Calculated properties

compound; space group; system; functional; remark; result
ordered Zr₀.₅Ti₀.₅PtSi; R3m; -; DFT-PBEsol; -; formation energy -1.0 eV/atom
ScIn2Al2N5; Cm; -; DFT-HSE06; -; calculated band gap 2.7 eV
Rh₄NiZnIn₂; P4/mmm; -; DFT-PBEsol; -; "density of states within about 0.4 eV of the Fermi level 0.731 states/eV per atom; spin polarisation near the Fermi level -35.58 %; largest spin moment on one atom 0.892 μB"
Pt₂Al₃; -; film, in (112̄0) orientation,, approx. thickness 8 Å, Ge instead of the outermost Al; DFT-HSE06; -; density of states within about 0.2 eV of the Fermi level 0.239 states/eV per atom
(100) Tl₂MnSiSe₄ surface; I4̄2m; thickness t = 7.9 Å; HISS; not the ground state; largest spin moment on one atom 4.602 μB
Cr₂AlC (chromium aluminium carbide); R3m; (112̄0) face, thickness t = 4.2 Å; PET-OMat-S (machine-learned potential); -; surface energy 2.7 J/m2
(100) La₅NS₄ surface; R3̄m; thickness t = 13.6 Å; r2SCAN+D3(BJ); -; work function 3.5 eV
(101) MoCr₈ surface; I4/mmm; thickness t = 10.8 Å; DFT-r2SCAN; -; density of states within about 0.2 eV of the Fermi level 0.850 states/eV per atom
Hf₂Pt₉Ga; P4/mmm; -; HISS; -; density of states within about 0.4 eV of the Fermi level 0.281 states/eV per atom
Sn₅Ge₇; P4̄m2; Ge-site B (site 4 of 4), sublattice concentration 1/14; DFT-r2SCAN; -; density of states within about 0.4 eV of the Fermi level 0.129 states/eV per atom
ZrVAg₂Ga₄; P4mm; -; MACE-MPA-0 (machine-learned potential); -; volume 17 Å³/atom
ordered Sc₀.₆₂₅In₀.₃₇₅N; Fmm2; -; DFT-HSE06; -; "calculated widest gap near the Fermi level 2.531 eV; calculated gap between filled and empty levels 2.531 eV"
TiTe₂ (titanium(IV) telluride); P6₃mc; neutral H in an interstitial position, in the tellurium-rich limit, using a cell of 24 atoms; MACE-MPA-0 (machine-learned potential); doubtful: it includes the strain energy of another functional's geometry; formation energy 0.5 eV
Ta2Ni3Rh; Amm2; -; optPBE-vdW; -; formation energy -0.4 eV/atom
åkermanite-type Sr₂CuSi₂O₇; -; O-site N (site 1 of 3), doped with 7.14% nitrogen; DFT-HSE06; -; "lattice constant a 8.142 Å; lattice constant c 5.122 Å; mean distance from the doped site to its 2 nearest neighbours 1.731 Å; change in volume per atom 1.361 %"
Pt₂CuAl; P4/mmm; Pt-site Zn, sublattice concentration 1/16; DFT-r2SCAN; -; density of states within about 0.4 eV of the Fermi level 0.207 states/eV per atom